DFT (r2SCAN) predicts that NaKH₄N₂ in Pm, #6 has a mean interatomic distance between potassium and its 11 nearest neighbouring atoms of 2.814 Å and a mean interatomic distance between sodium and its 11 nearest neighbouring atoms of 2.813 Å.